Simulation summary

Formula & Space group & Method & ΔE$_{mix}$ vs. P3 Cs$_{4}$WSeO$_{6}$ and P3 Rb$_{4}$WSeO$_{6}$ [meV/atom] \\
\hline
Cs2 O6 Rb2 Se1 W1 & P3, No. 143 & LDA & 0.906 \\